Computed values

cubic potassium tungsten oxide KWO₃ (Pm-3m), species: K O2
functional: r2SCAN
mean energy to give off all its K as a solid: 2.41 eV per K atom
relative mass loss Δm/m0 for full K removal: 14.4 %
average E_des (full O₂ desorption): 7.77 eV per molecule
total mass fraction releasable as O₂: 17.7 %